Simulation summary

- Si(100)-(2×1) with the dangling bond of each dimer atom saturated by H, band of the antisymmetric deformation of CH3 bonded to N (mixed with the antisymmetric deformation of CH3 bonded to C; the lower in wavenumber of 2 such; one mode per cell) at the reacting site after the step Si-H* + Hf(NEtMe)4 → Si-NEtMe* + HfH(NEtMe)3, 1.2 nm² cell: r2SCAN+rVV10 (remark: not checked against measurements; this method's intensities are noisy on Si and Ge, and weak ones by twofold or more; the product may have lower forms) I_IR per cell (E ⊥ surface) 0.3 km/mol
- amorphous SiO2 with 4.1 OH per nm², band of the Hf-Cl stretch of Cl bonded to Hf (mixed with the torsion of OH bonded to Si; one mode per cell) at the reacting site before the step O-H* + O-HfCl3* → (O)2HfCl2* + HCl (earlier: HfCl4 binds at O-H and loses Cl as HCl), 1.5 nm² cell: r2SCAN+rVV10 (remark: not checked against measurements; one small patch, and a learned potential made the glass; less sure, as it couples to atoms that were held) I_IR per cell (E ⊥ surface) 27 km/mol